- amorphous SiO2 with 4.1 OH per nm², tris(dimethylamino)silane adsorbed on a full inhibitor layer of (dimethylamino)trimethylsilane (bound by SiMe3(NMe2) + H* → SiC3H9* + C2H7N; 2.8 per nm²), 1.45 nm² cell, gas at 10 Pa: transition-state theory on r²SCAN+rVV10 (remark: not checked against measurements; one patch of a glass that a learned potential made; the slab has a lower form; with estimated vibrations) log₁₀ of the equilibrium fractional surface coverage of the undissociated molecule at 250 °C, reactions excluded -9.2